C10H12N2 (space group P2_1/c, no. 14), at 1.5 GPa by HSE06+D3(BJ) -> calculated Eg^dir 4.880 eV, harmonic mean of the directional hole effective masses 1.532 m0